DFT results

trigonal CsRbPb2Sb2 in #156 / r2SCAN+rVV10 / VB1–VB2 splitting: 0.51 eV
monoclinic Cs3Bi2ScS6 in #12 / r2SCAN+rVV10 / average Cs Bader charge: 0.78 e / average Bi Bader charge: 1.38 e / average Sc Bader charge: 1.90 e / average S Bader charge: -1.17 e
orthorhombic ScZr3 in #44 / r²SCAN / lightness in the CIE L*a*b* color space: 83 / CIELAB a*: 0.00 / CIE b*: 2 / CIELAB chroma C*: 2
tetragonal Ba2HfTe2S2 in #139 / r2SCAN+rVV10 / conduction-band density-of-states effective mass: 0.95 m₀ / conduction band effective density of states N_c at room temperature: 2.3e+19 cm^-3 / ΔE to next CB: 0.67 eV / effective hole mass: 0.46 m₀ / density of states effective mass of holes: 0.46 m₀ / 300 K effective density of valence-band states N_V: 7.8e+18 cm^-3
orthorhombic Y4PtAg3 in #25 / r²SCAN / real part of the dielectric function at 633 nm: -8.5 / absorptive part ε_2 of the complex permittivity for 633 nm light: 9.7
monoclinic Sr2Mg3Ir2 in #12 / r²SCAN / plasma frequency: 3.26 eV / root-mean-square Fermi velocity: 4.81 ×10⁵ m/s / interconnect figure of merit ρλ: 23.6 ×10⁻¹⁶ Ω m² / smallest principal plasma frequency: 2.82 eV / max. plasma freq.: 3.60 eV / ρ_0λ along the best axis: 20.5 ×10⁻¹⁶ Ω m²
Pd3Al in I4/mcm / r²SCAN / V_zz at the Al nucleus: -1.44 ×10²¹ V/m² / EFG asymmetry parameter η at the Al site: 0.00 / Al quadrupolar coupling constant C_Q (absolute value): 5.11 MHz / Al NQR frequency ν_NQR (highest line): 1.53 MHz
monoclinic CoAu2F8 in #14 / r2SCAN+U / stiffness coefficient c11: 61.7 GPa / stiffness coefficient c12: 14.8 GPa / stiffness coefficient c13: 24.1 GPa / stiffness coefficient c22: 34.4 GPa / stiffness coefficient c23: 15.4 GPa / stiffness coefficient c33: 48.2 GPa
monoclinic Nb3CrMn8 in #8 / r²SCAN / density of electronic states at ε_F: 0.61 per eV per atom
tetragonal La2ScZn3Ga4 in #115 / r²SCAN / Sc quadrupolar coupling constant C_Q (absolute value): 9.56 MHz / Sc NQR frequency ν_NQR (highest line): 2.05 MHz
orthorhombic Tl3ICl2 in #71 / r2SCAN+rVV10 / Cl quadrupolar coupling constant C_Q (absolute value): 1.13 MHz / Cl NQR frequency ν_NQR (highest line): 0.613 MHz
tetragonal LaVNiP2 in #119 / r²SCAN / formation energy per atom: -1.12 eV per atom
cubic ThRu3C in #221 / r²SCAN / bulk elastic modulus: 236 GPa
hexagonal BaAgZn in #194 / r²SCAN / Ba 5d partial density of states at the Fermi level per eV per Ba atom: 1.05 / Ag 4d partial density of states at the Fermi level per eV per Ag atom: 0.035 / Zn 3d partial density of states at the Fermi level per eV per Zn atom: 0.005
orthorhombic BaCuSn2S4 in #63 / r²SCAN / lightness in the CIE L*a*b* color space: 62 / CIELAB a*: -1 / CIE b*: -11 / CIELAB chroma C*: 11
cubic Mg8InSn4 in #221 / r²SCAN / DOS at E_F with SOC: 0.27 per eV per atom